- amorphous InGaZnO4 of low density (4.75 g/cm³), Ga atom (neighbours O at 1.82, 1.82 and 1.91 Å; H at 1.58 Å; nearest metal Zn at 2.96 Å; 1.58 Å from the defect) at an O vacancy holding one H (charge +1; as H on metal; the missing O was bonded to 1 In, 2 Ga and 1 Zn; nearest metals Ga at 1.9 Å, Ga at 2.2 Å, In at 2.3 Å, Zn at 2.5 Å and Ga at 3.0 Å): HSE06 ΔSCF on r2SCAN geometries (remark: not checked against measurements; a learned potential made the glass; without the cell's charged background, about 0.2 eV higher per unit of positive charge) core-level Ga 2p binding-energy shift (relative to its element's mean in the defect-free film) 0.18 eV